Within DFT (PBE), ScRu2Ga (Fm-3m, no. 225) is found to have a formation energy of -0.41 eV per atom. Within DFT (r2SCAN), Sc2Cl3 (C2/m, no. 12) is found to have a theoretical direct gap E_g^dir of 0.81 eV. Within hybrid DFT (HSE06), KCa2Tl (Fm-3m) is found to have a theoretical direct gap E_g^dir of 0.73 eV. YFe2S2 (P-3m1) was studied in DFT (r2SCAN) (remark: the magnetic order is undecided), where its maximum on-site magnetic moment equals 2.77 Bohr magnetons, its saturation magnetic polarisation J_s equals 0.00 T, its magnitude of the spin polarization at the Fermi level equals 0.0 % and its energy by which FM order is favored over the best competing order equals -3.8 meV per magnetic atom. Within hybrid DFT (HSE06), SrBeNCl (Cmce, no. 64) is found to have a theoretical direct gap E_g^dir of 3.06 eV. AgMgZnF7 (P1, no. 1) was studied in DFT (r2SCAN), where its net magnetic moment μ equals 0.00 μB per atom. Within DFT (r2SCAN), Li2Ca2Ta3O10 (I4/mmm, no. 139) is found to have a mean energy of the filled oxygen p states of -6.53 eV. GdAlSi (I41md, no. 109) was studied in DFT (PBE), where its maximum on-site magnetic moment equals 7.01 Bohr magnetons, its saturation magnetic polarisation J_s equals 0.00 T, its magnitude of the spin polarization at the Fermi level equals 0.0 % and its energy by which FM order is favored over the best competing order equals -11 meV per magnetic atom. Within DFT (r2SCAN), ScAl2 (P6/mmm, no. 191) is found to have a formation energy of -0.50 eV per atom. Experimentally, ScAl2 (Fd-3m) has a formation enthalpy of -0.4892 eV/atom (reaction calorimetry). CuI (P-3m1) was studied in r2SCAN+rVV10, where its theoretical direct gap E_g^dir equals 2.09 eV. In experiments on CuI (F-43m), the band gap is 2.95 eV (298 K). Within r2SCAN+U, LiNi2MnO4 (Cmce, no. 64) is found to have a theoretical E_gap of 1.69 eV. Cs2TiS6 (C2/c, no. 15) was studied in r2SCAN+rVV10, where its net magnetic moment μ equals 0.00 μB per atom.